Computed values

Formula, Space group, Case, Method, Result
TlLi2BiCl6, R-3, at 2 GPa, GGA-PBEsol, effective mass of electrons 0.65 m_e
TaTiNi2, "P4/mmm, #123", -, TM, enthalpy of formation -0.18 eV per atom